Simulation summary

HSE06 predicts that In3Cu5O4 (Pm, no. 6) (under an applied pressure of 4.5 GPa) has a calculated energy gap of 0.3 eV.

HSE06 predicts that WMoSe2Te2 (P3m1, no. 156) (-2.4% strain applied along the [1-100] axis) has a calculated energy gap of 0.8 eV.

B3PW91 gives 1T-SnSe2 (+0.5% strain applied along the [1-100] axis) a calculated energy gap of 1.3 eV. In the lab, unstrained SnSe2 (P-3m1) shows a band gap of 1.02 eV.

PBE gives Ba2TiSnO6 (P4/mmm) (on the lattice of Sr2TiSnO6) a calculated energy gap of 1.9 eV.